exchange reaction SiH3Br(g) + AlH3(g) → SiH4(g) + AlH2Br(g) by transition-state theory with Eckart tunneling on PBE0-D3(BJ)//ωB97X-D3(BJ) (remark: not checked against measurements; overstated, as the saddle lies below the reactants) => base-10 logarithm of the limiting high-pressure rate constant k∞ in cm³ molecule⁻¹ s⁻¹ at 100 °C -11.5, base-10 logarithm of the limiting high-pressure rate constant k∞ in cm³ molecule⁻¹ s⁻¹ at 200 °C -11.7, base-10 logarithm of the limiting high-pressure rate constant k∞ in cm³ molecule⁻¹ s⁻¹ at 300 °C -11.8, base-10 logarithm of the limiting high-pressure rate constant k∞ in cm³ molecule⁻¹ s⁻¹ at 400 °C -11.8
bare GaN(10-10), reaction TiCl4 → TiCl3* + Cl* (dissociative adsorption), 0.99 nm² cell by r²SCAN+rVV10 (remark: other bonds change too; the saddle covers only a later part of the step) => transition-state shift in the cell's outward dipole with respect to the surface before the reaction step -0.42 e Å
amorphous Si3N4 with 4.3 NH2 and 4.3 NH per nm², etch step (*N)2(*NH)Si(NH2) + HF(g) + NH3(g) → (*N)2(*NH)SiF + NH3(g) + NH3(g) (HF replacing NH2, with NH3 as the proton's relay), at the Si that starts bonded to N at 1.71, N at 1.71, N at 1.81 and N at 1.85 Å, whose 1.71 Å bond breaks, 1.16 nm² cell by HSE06-D3(BJ)//r²SCAN+rVV10 (remark: r2SCAN+rVV10 missed its lab check on barriers; a proton is already shared or passed in the adsorbed state; its edge-sharing tetrahedra may be unusually reactive; one patch of a glass that a learned potential made; one site of one small amorphous model; the surface is metastable, as it has a lower form) => forward barrier from the adsorbed state 1.25 eV
monoclinic hafnium dioxide, defect pair of a Ta-on-Hf substitution and a C-on-O substitution, charge -2, spin 1/2, on the O site with 4 Hf at a mean 2.20 Å, about C1 symmetry, nucleus: Hf with 6 O at 2.06 to 2.27 Å and 1 C at 2.19 Å, 3.42 Å from the atom with the most spin by HSE06 hybrid DFT => spin density integrated over the atom's Voronoi cell 0.020 electrons, s-orbital spin population in the atom's PAW sphere 0.001 electrons, Nd↑ − Nd↓ in the atom's PAW sphere 0.020 electrons